transition-state theory on RPBE//r2SCAN+rVV10 predicts that the reaction O-SiH2(SiH3)* + NH3 → O-SiH2(NH2)* + SiH4 (co-reactant's ligand exchange; following O-H* + Si3H8 → O-SiH2(SiH3)* + SiH4; the grafted Si is bonded to one O of the surface) on (101)-oriented alpha-cristobalite SiO2 with a silanol number of 4.9 OH/nm2 (all single silanols) (lateral cell size 1.63 nm²) (remark: r2SCAN+rVV10 missed its lab check on barriers; a higher saddle may lie on the way) has a log10 of the gas-surface reaction rate per available site (s⁻¹) at a reactant partial pressure of 1 Torr and 100 °C of -16.4, a log10 of the gas-surface reaction rate per available site (s⁻¹) at a reactant partial pressure of 1 Torr and 200 °C of -12.6, a log10 of the gas-surface reaction rate per available site (s⁻¹) at a reactant partial pressure of 1 Torr and 300 °C of -10.0, a log10 of the gas-surface reaction rate per available site (s⁻¹) at a reactant partial pressure of 1 Torr and 400 °C of -8.3, a base-10 logarithm of the forward reaction rate constant (s⁻¹) from the adsorbed complex at 100 °C of -10.8 and a base-10 logarithm of the forward reaction rate constant (s⁻¹) from the adsorbed complex at 200 °C of -6.1. transition-state theory on RPBE//r2SCAN+rVV10 gives the ligand transfer F* + SiCl(CH3)3 → Cl* + SiF(CH3)3, which hands Cl to a top Si atom (originally bonded to 3 N and 1 F) on (0001) surface of β-Si3N4 covered with 6.0 F/nm² and 6.0 NH/nm² (A = 1.50 nm² per surface cell) (remark: r2SCAN+rVV10 missed its lab check on barriers) a base-10 logarithm of the forward rate per unoccupied site in s⁻¹, from the gas at 1 Torr, 150 °C of -40.0, a base-10 logarithm of the forward rate per unoccupied site in s⁻¹, from the gas at 1 Torr, 250 °C of -32.4 and a base-10 logarithm of the forward rate per unoccupied site in s⁻¹, from the gas at 1 Torr, 350 °C of -27.2. transition-state theory on HSE06-D3(BJ)//r2SCAN+rVV10 with a CCSD(T) cluster correction gives the reaction SiH4(g) + Cl* → SiH3* + HCl(g) (exchange with a surface group; the two bonds swap partners) at a surface Si atom on Cl-terminated Si(111) (lateral cell size 1.15 nm²) (remark: not checked against measurements; a lower path may exist) a log10 of the gas-surface reaction rate per available site (s⁻¹) at a reactant partial pressure of 1 Torr and 400 °C of -29.4, a log10 of the gas-surface reaction rate per available site (s⁻¹) at a reactant partial pressure of 1 Torr and 600 °C of -21.8, a log10 of the gas-surface reaction rate per available site (s⁻¹) at a reactant partial pressure of 1 Torr and 800 °C of -17.1 and a log10 of the gas-surface reaction rate per available site (s⁻¹) at a reactant partial pressure of 1 Torr and 1000 °C of -13.8. transition-state theory on HSE06-D3(BJ)//r2SCAN+rVV10 predicts that the reaction Ge-H* + ZnEt2 → Ge-ZnEt* + C2H6 (ligand exchange on a hydrogen-ended surface) on Ge(111), with one H on each top Ge atom (1.25 nm² cell) (remark: not checked against measurements) has a log10 of the rate in s⁻¹ per unoccupied site for gas-phase reactant at 1 Torr crossing the barrier at 100 °C of -7.2, a log10 of the rate in s⁻¹ per unoccupied site for gas-phase reactant at 1 Torr crossing the barrier at 200 °C of -5.4, a log10 of the rate in s⁻¹ per unoccupied site for gas-phase reactant at 1 Torr crossing the barrier at 300 °C of -4.3, a log10 of the rate in s⁻¹ per unoccupied site for gas-phase reactant at 1 Torr crossing the barrier at 400 °C of -3.4, a log10 of the surface reaction rate constant in s⁻¹, starting from the adsorbed state, at 100 °C of -2.0 and a log10 of the surface reaction rate constant in s⁻¹, starting from the adsorbed state, at 200 °C of 1.1. transition-state theory on rev-vdW-DF2//r2SCAN+rVV10 gives the reaction CH3Cl(g) → CH3* + Cl* (dissociative adsorption; CH3 goes to the C atom and Cl to the Si atom) at two bonded surface atoms (bare Si and bare C) on otherwise H-capped (11-20) surface of the 4H polytype of SiC (lateral cell size 1.07 nm²) (remark: r2SCAN+rVV10 missed its lab check on barriers) a log10 of the gas-surface reaction rate per available site (s⁻¹) at a reactant partial pressure of 1 Torr and 1100 °C of 3.2, a log10 of the gas-surface reaction rate per available site (s⁻¹) at a reactant partial pressure of 1 Torr and 1350 °C of 3.3, a log10 of the gas-surface reaction rate per available site (s⁻¹) at a reactant partial pressure of 1 Torr and 1600 °C of 3.5, a base-10 logarithm of the forward reaction rate constant (s⁻¹) from the adsorbed complex at 1100 °C of 11.4, a base-10 logarithm of the forward reaction rate constant (s⁻¹) from the adsorbed complex at 1350 °C of 11.8 and a base-10 logarithm of the forward reaction rate constant (s⁻¹) from the adsorbed complex at 1600 °C of 12.1. transition-state theory on r2SCAN+rVV10 predicts that the reaction O-Zr(NEt2)3* + H2O → O-Zr(NEt2)2(OH)* + HNEt2 (co-reactant's ligand exchange; following O-H* + Zr(NEt2)4 → O-Zr(NEt2)3* + HNEt2; the grafted Zr is bonded to two O of the surface) on hydroxylated m-ZrO2(-111) with 4.5 bridging OH per nm² (lateral cell size 1.33 nm²) (remark: this method missed its lab check on barriers; the barrier may be largely the molecule's release from another site) has a log10 of the gas-surface reaction rate per available site (s⁻¹) at a reactant partial pressure of 1 Torr and 300 °C of 1.9, a log10 of the gas-surface reaction rate per available site (s⁻¹) at a reactant partial pressure of 1 Torr and 400 °C of 2.0, a base-10 logarithm of the forward reaction rate constant (s⁻¹) from the adsorbed complex at 100 °C of -3.3, a base-10 logarithm of the forward reaction rate constant (s⁻¹) from the adsorbed complex at 200 °C of 0.2, a base-10 logarithm of the forward reaction rate constant (s⁻¹) from the adsorbed complex at 300 °C of 2.4 and a base-10 logarithm of the forward reaction rate constant (s⁻¹) from the adsorbed complex at 400 °C of 4.0. transition-state theory on rev-vdW-DF2//r2SCAN+rVV10 gives the etch step H2O2(g) → H2O (near the surface, with no covalent bond to it) + O (on the site's neighbour Si and a further Ge), with the surface's Si-Ge parted (the first reaction of H2O2 near the Si-Si back bond of (*Ge)(*GeH)(*Si)SiH) on Si0.5Ge0.5(100)-(2×1), with one H on each dimer atom (near the site: one Si that starts bonded to Si at 2.36, Si at 2.36, Si at 2.39 and Ge at 2.41 Å, 1.22 nm² cell) (remark: r2SCAN+rVV10 missed its lab check on barriers; another bond may react more easily; one random arrangement of the alloy) a log10 of the forward rate per vacant site (s⁻¹) from the gas at a reactant partial pressure of 1 Torr and 25 °C of -1.3, a log10 of the forward rate per vacant site (s⁻¹) from the gas at a reactant partial pressure of 1 Torr and 250 °C of 0.5, a log10 of the forward rate per vacant site (s⁻¹) from the gas at a reactant partial pressure of 1 Torr and 600 °C of 1.7, a log10 k (k in s⁻¹, reaction from the adsorbed state, 25 °C) of 4.6, a log10 k (k in s⁻¹, reaction from the adsorbed state, 250 °C) of 8.0 and a log10 k (k in s⁻¹, reaction from the adsorbed state, 600 °C) of 9.9. transition-state theory on rev-vdW-DF2//r2SCAN+rVV10 predicts that the reaction Sb(CH3)3(g) → Sb(CH3)2* + CH3* (dissociative adsorption; Sb(CH3)2 goes to the As atom and CH3 to the Ga atom) at two bonded surface atoms (bare Ga and bare As) on clean GaAs(110) surface (lateral cell area of 1.35 nm²) (remark: r2SCAN+rVV10 missed its lab check on barriers; a higher saddle may lie on the way) has a log10 of the rate in s⁻¹ per unoccupied site for gas-phase reactant at 1 Torr crossing the barrier at 400 °C of -6.1, a log10 of the rate in s⁻¹ per unoccupied site for gas-phase reactant at 1 Torr crossing the barrier at 550 °C of -4.8, a log10 of the rate in s⁻¹ per unoccupied site for gas-phase reactant at 1 Torr crossing the barrier at 700 °C of -3.9, a log10 of the surface reaction rate constant in s⁻¹, starting from the adsorbed state, at 400 °C of 0.1, a log10 of the surface reaction rate constant in s⁻¹, starting from the adsorbed state, at 550 °C of 2.4 and a log10 of the surface reaction rate constant in s⁻¹, starting from the adsorbed state, at 700 °C of 4.0. transition-state theory on ωB97M-V//r2SCAN+rVV10 predicts that the etch step CHF3(g) → CHF2 (on 1 O) + F (on 1 W) (CHF3 breaking its C-F bond) on bare monoclinic WO3(001) (1.08 nm² cell) (remark: not checked against measurements; a lower path may exist) has a base-10 logarithm of the forward rate per unoccupied site in s⁻¹, from the gas at 1 Torr, 25 °C of -20.6, a base-10 logarithm of the forward rate per unoccupied site in s⁻¹, from the gas at 1 Torr, 250 °C of -11.3, a base-10 logarithm of the forward rate per unoccupied site in s⁻¹, from the gas at 1 Torr, 600 °C of -6.1, a log10 of the surface reaction rate constant in s⁻¹ at 25 °C, from the adsorbed state of -17.5, a log10 of the surface reaction rate constant in s⁻¹ at 250 °C, from the adsorbed state of -4.9 and a log10 of the surface reaction rate constant in s⁻¹ at 600 °C, from the adsorbed state of 1.8.